Interstitial N in InAl7N8 [Cm] was studied in r2SCAN with HSE06 band edges, where its zero-phonon line energy E_ZPL for capture of a hole by the defect with charge -1 equals 2.60 eV, its relaxation energy E_rel (hole capture, initial charge -1) equals 1.17 eV, its emission peak energy for radiative hole capture in charge state -1 equals 1.43 eV and its full width at half maximum of the emission band at 300 K for hole capture at charge -1 equals 0.72 eV.
Within r2SCAN+rVV10 with HSE06 band edges, a Te-site vacancy in triclinic ZnIn2Te3Se [P1] (1a site at (0.64, 0.14, 0.26)) is found to have a zero-phonon line energy E_ZPL for capture of a hole by the defect with charge -2 of 1.30 eV, a relaxation energy E_rel (hole capture, initial charge -2) of 0.20 eV, an average vibrational quantum for hole capture by a center of charge -2 of 17 meV, a classical barrier for nonradiative hole capture in charge state -2 of 1.51 eV, an emission peak energy for radiative hole capture in charge state -2 of 1.10 eV and a full width at half maximum of the emission band at 300 K for hole capture at charge -2 of 0.24 eV.
Within r2SCAN+rVV10 with HSE06 band edges, a vanadium atom occupying a Sn lattice site in orthorhombic BaSnS3 [Pnma] is found to have a zero-phonon line (ZPL) for electron capture at q = +1 of 1.15 eV, a lattice relaxation energy for electron capture by the +1 charge state of 0.56 eV, a mean energy of the phonons coupled to electron capture by a center of charge +1 of 28 meV, a HR factor S, lower limit (e⁻ capture, charge state +1) of 19.8, a classical nonradiative multiphonon (NMP) barrier for electron capture in charge state +1 of 0.15 eV and a vertical emission energy for radiative electron capture by the +1 state of 0.59 eV.
An Y self-interstitial in tetragonal YPS4 (yttrium thiophosphate) [I4_1/acd] was studied in r2SCAN with HSE06 band edges (remark: further charges may be stable), where its zero-phonon line energy E_ZPL for capture of a hole by the defect with charge +1 equals 1.67 eV, its relaxation energy E_rel (hole capture, initial charge +1) equals 1.41 eV, its average vibrational quantum for hole capture by a center of charge +1 equals 13 meV, its lower bound on the HR factor for hole capture at charge +1 equals 108.9 and its classical barrier for nonradiative hole capture in charge state +1 equals 0.01 eV.